Computed values

freestanding ZrO₂ membrane with (101) faces and 8 cation layers, derived from the polar oIII polymorph (Pca2_1), c-axis polarization, 3 HF added to each side of the slab, in-plane cell area 37 Å² by r2SCAN+rVV10 (remark: not checked against measurements; it may have no barrier to the lower form; only metastable) => average M–OH distance for OH bridging 3 metal centers on the P+ side 2.32 Å, average Bader charge qB of OH bridging 3 cations on the positively polarised face -0.69 e, mean bond length ⟨d⟩ between H₂O and its 1 cation neighbour on the face with positive bound charge 2.29 Å, average net Bader charge of 1-fold cation-coordinated H₂O at the positive polar surface 0.04 e
a free-standing (101) film of 8 cation layers cut from polar orthorhombic (Pca21) Hf0.5Zr0.5O2, polar axis c, Hf and Zr in alternate planes, with 4 H2O taken up on each face per 37 Å² cell by r2SCAN+rVV10 (remark: not checked against measurements; it may have no barrier to the lower form; only metastable) => average M–OH distance for OH bridging 3 metal centers on the P+ side 2.27 Å, average Bader charge qB of OH bridging 3 cations on the positively polarised face -0.69 e, mean Bader charge of H2O bound to no cations (at the polarization's positive face) -0.02 e, mean bond length ⟨d⟩ between H₂O and its 1 cation neighbour on the face with positive bound charge 2.28 Å, average net Bader charge of 1-fold cation-coordinated H₂O at the positive polar surface -0.01 e
free-standing (111) slab of cubic (Fm-3m) HfO₂ with 5 cation layers, H₂O uptake: 2 per 44 Å² per face by r2SCAN+rVV10 (remark: not checked against measurements; the film left that phase as it relaxed, and what it became depends on the search) => mean surface M–(μ_3-OH) distance 2.32 Å, average Bader charge of surface OH bonded to 3 cations -0.69 e
free-standing α-Ga₂O₃(112̄0) slab (corundum, R3̄c) with 6 cation layers, planes indexed using lattice constants 5.0, 5.0, 13.4 Å, after adsorption of 4 H₂O on each face of the 39 Å² cell by r2SCAN+rVV10 (remark: not checked against measurements; some molecules are loosely bound and turn easily; sensitive to the arrangement of H) => average bond length of 3-fold cation-coordinated OH at the termination with the higher vacuum level 2.05 Å, mean Bader charge on OH coordinated to 3 cations on the higher-vacuum-level side -0.67 e, mean Bader charge of H2O bound to no cations (at the face with the higher vacuum level) 0.01 e